First-principles data

TaNb₂MoS₈ (space group Pmm2, #25), neutral sulfur-site vacancy (site 2 of 4), periodic cell with 24 atoms by optB88-vdW -> density of states within about 0.4 eV of the Fermi level 0.452 states/eV per atom